Simulation summary

Task: estimate the PBEsol result for monoclinic Nb3RuCN3 in Pm, No. 6.
Answer: V/N 10.5 Å³/atom

Q: What does r2SCAN+SOC give for tetragonal Mg3AgCu2 in P4/mmm, No. 123?
A: The V/N is 16.1 Å³/atom.